We ran HSE06-D3(BJ)//r2SCAN+rVV10 on the etch step *AlF + *O + HF(g) + HF(g) → *AlF-F + *O-H + HF(g) (HF splitting its H-F bond over AlF and O, with a second HF as the proton's relay) on amorphous Al2O3 surface with 7.2 fluorine atoms per square nanometer (one Al at the site, pre-reaction Al–F 1.78 Å, Al–O 1.80/1.88/1.88/1.88 Å, 1.11 nm² supercell) (remark: not checked against measurements; one patch of a glass that a learned potential made; one site of one small amorphous model; the surface is metastable, as it has a lower form) and found that its co-adsorption energy of both molecules before reaction (negative if bound) is -1.98 eV, its reaction energy (from the separated reactants to the separated products) is -0.94 eV and its reaction energy (from the separated reactants to the adsorbed products, before desorption) is -1.76 eV. When the reaction O-SnMe3* + NH3 → O-SnMe2(NH2)* + CH4 (co-reactant's ligand exchange; following O-H* + SnMe4 → O-SnMe3* + CH4; the grafted Sn is bonded to one O of the surface) on (101) face of α-cristobalite (SiO2) bearing 4.9 single silanols (≡Si–OH) per square nanometre (cell area 1.63 nm²) is calculated with HSE06-D3(BJ)//r2SCAN+rVV10 with a CCSD(T) cluster correction (remark: r2SCAN+rVV10 missed its lab check on barriers; a higher saddle may lie on the way), the activation barrier (from the adsorbed state) is 1.88 eV, the transition-state energy (relative to the separated reactants) is 1.28 eV and the reverse barrier (largest rise from a minimum to a saddle) is 1.93 eV. We ran rev-vdW-DF2 on dissociation of adsorbed Si2Cl6 into SiCl2SiCl3* and Cl* on Si-terminated NbSi2(10-12) bearing 3.9 CH3O per nm² (supercell area of 1.53 nm²) (remark: the layer rearranges into a higher form than its reference, and a lower one may exist) and found that its Si-Cl distance in the transition state (breaking bond) is 3.91 Å, its magnitude of the transition state's imaginary frequency (rigid slab) is 52 cm-1, its net Bader charge on the adsorbate in the transition state is -1.19 e and its zero-point correction to the forward barrier is 0.00 eV. We ran r2SCAN on the recoil ejection of HfCl(OH2) from the surface of amorphous HfO2 with 6.7 OH per nm², then modified (added HCl: 3.3 per nm²) (kick along the outward normal to the group fragment of 1 Hf, 1 Cl, 1 O and 2 H as a whole, which has 5 Hf-O bonds to the surface and whose Hf lies 2.37 Å below the highest atom, 1.19 nm² cell at 0 K) (remark: a learned potential made the glass) and found that its mean length of its Hf-O bonds to the surface (before the kick) is 2.15 Å, its Hf-O bond length within the group (before the kick) is 2.17 Å, its Hf-Cl bond length within the group (before the kick) is 2.51 Å, its mean O-H bond length within the group (before the kick) is 0.99 Å, its total Bader charge of the group (before the kick) is 1.93 e and its Bader charge of the kicked Hf (before the kick) is 2.64 e.